First-principles data

- the aqueous cleavage of the Si-Si bond of Si(GeH3)(SiH3)(OH)-SiH3 (a cluster model of SiGe) by F⁻, 3 further explicit waters, etchant at 1 mol/L, associative path: ωB97M-V/C-PCM//B3LYP-D4 (remark: this method missed its lab check; in ωB97M-V/SMD it lies below a neighboring minimum, so is no barrier from that side) ΔG‡ for H transfer via TS3 measured from the separated reactants at 25 °C 46.5 kJ/mol
- hydroxylated α-Al2O3(0001) slab bearing 15.3 bridging OH per square nanometer of surface, band of the bend of OH bonded to two Al and Hf (the 2nd highest in wavenumber of 3 such; one mode per cell) at the reacting site after the step O-H* + Hf(MeCp)2Me(OMe) → O-Hf(MeCp)2(OMe)* + CH4, computational cell 1.4 nm² in area: r2SCAN+rVV10 (remark: not checked against measurements; the product may have lower forms) integrated IR absorption intensity per cell, polarised along the surface normal 34 km/mol
- subsurface interstitial O under the Al-terminated Al3Ta(110) surface, the most weakly bound atom of an adsorbed layer of 10.0 O atoms/nm² (7 per cell), with the others left on the surface, most stable site 2.15 to 5 Å deep: RPBE on rescaled rev-vdW-DF2 geometries (remark: the same calculation in rev-vdW-DF2 missed its lab check on pure metals; reference state: metastable, as a structure with one of the layer's atoms under the surface lies lower) relative energy vs. surface O 1.96 eV
- non-crystalline In–Ga–Zn oxide with [In]:[Ga]:[Zn] = 2:3:1, In atom (bonded to 6 O at 2.08 to 2.37 Å), pristine, quenched model 2: r2SCAN with semicore states (remark: such values missed their lab check, which had only other elements; a learned potential made the glass) quadrupole coupling constant C_Q of ¹¹⁵In 204 MHz
- substrate-free HfO2 film 6 cation layers thick, cut parallel to the (101) plane of the tetragonal P42/nmc crystal, indexed on a 3.6 × 3.6 × 5.2 Å cell, bare, doped with 1 Si for Hf per 45 Å² cell, dopants in the second cation layer: one-shot HSE06 on r2SCAN+rVV10 orbitals and geometries (remark: not checked against measurements) ΔE_sol (reactant α-cristobalite, product m-HfO2) 0.821 eV per Si
- Gd(C5H5)3 in the solid state, molecules joined by long bonds, space group P21/c, 8 formula units per primitive cell, hypothetical packing copied from the Ho analogue: PBE0-D4//rev-vdW-DF2 (remark: the same calculation in rev-vdW-DF2 missed its lab check on differences between like compounds) static energy of sublimation ΔE_sub, phonons and molecular vibrations excluded 119.0 kJ/mol, ΔH_sub(298 K) estimated as ΔE_static − 2RT 114.0 kJ/mol, static sublimation energy (D4 dispersion term only) 114.7 kJ/mol
- reaction Mo(N(CH3)2)2(NH)* → Mo(N(CH3)2)2N* + H* on Mo/N-terminated β-Mo2N(001): rev-vdW-DF2 nitrogen-hydrogen distance in the activated complex (bond being broken) 1.38 Å, magnitude of the TS imaginary frequency with the slab atoms held fixed 1240 cm^-1, q_Bader(ads) at the TS -0.80 e, ZPE correction to the forward barrier -0.16 eV
- non-crystalline In–Ga–Zn oxide with [In]:[Ga]:[Zn] = 4:2:3, In atom (with a share of the trapped electrons; neighbours O at 2.12, 2.23 and 2.30 Å; nearest metal In at 2.99 Å; 3.58 Å from the defect) at an O vacancy holding one H (charge -1; as H on metal; the missing O was bonded to 1 In, 1 Ga and 2 Zn; nearest metals Ga at 1.7 Å, Zn at 2.1 Å, In at 2.5 Å, Zn at 2.9 Å and Zn at 3.5 Å): LAK on r2SCAN geometries (remark: such values missed their lab check, which had only other elements; a learned potential made the glass; it may ionize in a larger cell; metals trap two of the electrons, and in HSE06 such forms are almost never as stable as charge +1) quadrupole coupling constant C_Q of ¹¹⁵In 301 MHz, quadrupole asymmetry parameter η 0.13
- antipolar Pbca-Hf0.5Zr0.5O2 with 6.25% of the host cations replaced by gadolinium and 1.56% of the oxygen sites left vacant to compensate, epitaxially strained to the (111) plane of the polar phase at -2% biaxial strain, in its own lowest-energy orientation, single Hf15Zr15Gd2O63 SQS: r2SCAN+rVV10 (remark: not checked against measurements) shortest pseudocubic lattice parameter 4.996 Å, intermediate edge length of the pseudocubic cell 5.059 Å, longest edge of the pseudocubic cell 5.221 Å
- one Pb atom on free-standing pristine monolayer 1T-HfSe2: HSE06+rVV10 on r2SCAN+rVV10 geometries (remark: not checked against measurements; may not be converged; assumes that the spin changes freely) barrier to cross the sheet from its landing position 4.00 eV
- LiRuIn2 (space group Fm-3m): r2SCAN + Boltzmann transport with electron-phonon scattering (remark: this method missed its lab check on Hall coefficients for a constant mean free path) normal Hall coefficient at 295 K (low field, negative for n-type conduction) 0.488 ×10⁻¹⁰ m³/C, μ_Hall (T = 295 K, e-ph scattering only) 4.3 cm²/Vs
- rutile MgF2, Sb-on-Mg substitution (SbMg): r2SCAN with HSE06 band edges (remark: such peaks were too low in GaN) luminescence peak if a centre of charge 0 captures a hole radiatively 4.72 eV